Simulation summary

crystal & symmetry & case & method & result \\
\hline
BaAl2Te4 & P4/nbm & - & r2SCAN+rVV10 & formation energy -1.06 eV/atom \\
TiVN(110) slab & P4/nmm, no. 129 & - & DFT (r2SCAN) & work function 4.03 eV \\
Mn6Fe7 & C2/m & - & DFT (r2SCAN) & net magnetic moment 0.00 μB/atom \\
ZnAlON & Pca21 & (010) surface & DFT (r2SCAN) & ionization energy 5.77 eV \\
Ba$_2$Hg & I4/mmm, no. 139 & - & the RPA on formation and cohesion (on r2SCAN's orbitals) & cohesive energy by the RPA 1.73 eV per atom \\
alpha-NbO2 & I41/a & - & DFT (r2SCAN) & net magnetic moment 0.00 μB/atom \\
CdZn3S4 & P-43m & (110) surface & DFT (r2SCAN) & surface energy 0.51 J/m2 \\
BaMnSnS$_4$ & Fdd2, no. 43 & - & r2SCAN+rVV10 & shear modulus 17 GPa; Young's modulus 44 GPa \\
cubic MnV$_2$O$_4$ & - & element: V & PBEsol+U+V & mean U by linear response 5.82 eV; mean V to the ligands by linear response 0.98 eV; d share of the valence-band top by PBEsol+U+V 48 % \\
RbNa$_2$P & Pmmn, no. 59 & - & hybrid DFT (HSE06) & theoretical band gap 0.84 eV \\
LiBaAgAs$_2$ & I$\bar{4}$m2, no. 119 & - & DFT (r2SCAN) & net magnetic moment 0.00 μB/atom \\
B2 CoBe(310) slab & - & - & DFT (r2SCAN) & surface energy 2.44 J/m2 \\
GdBiO3 & R-3 & - & DFT (r2SCAN) & net magnetic moment 0.00 μB/atom \\
CrGeSbO6 & P42nm & - & r2SCAN+U & volume 10.3 Å³/atom \\
Y$_2$Ir$_2$Ge(101) slab & C2/c, no. 15 & - & DFT (r2SCAN) & surface energy 1.33 J/m2 \\
Zr$_3$NbC$_4$ & R$\bar{3}$m, no. 166 & - & DFT (r2SCAN) & formation energy -0.92 eV/atom \\
Li$_2$Si & R$\bar{3}$m, no. 166 & - & DFT (r2SCAN) & net magnetic moment 0.00 μB/atom \\
Cu$_3$KSe$_5$Tm$_2$ & Cmcm & - & r2SCAN+rVV10 & bulk modulus 56 GPa \\
Bi$_2$ClF$_5$ & P2$_1$/m, no. 11 & - & r2SCAN+rVV10 & density 7.35 g/cm³; energy above competing phases 30 meV/atom; cohesive energy 3.76 eV/atom \\
Hf$_6$FeGa$_2$ & P$\bar{6}$2m, no. 189 & - & DFT (r2SCAN) & volume 19.2 Å³/atom \\
LaZnTl & P6$_3$/mmc, no. 194 & - & DFT (r2SCAN) & formation energy -0.44 eV/atom \\
silicon oxide phosphate & R$\bar{3}$, no. 148 & - & r2SCAN+rVV10 & volume 11.9 Å³/atom \\
MnPd$_4$Al$_3$ & R$\bar{3}$m, no. 166 & - & DFT (r2SCAN) & net magnetic moment 0.55 μB/atom \\
La$_2$CuFeO$_6$ & R$\bar{3}$, no. 148 & - & hybrid DFT (HSE06) & theoretical least direct gap 1.62 eV \\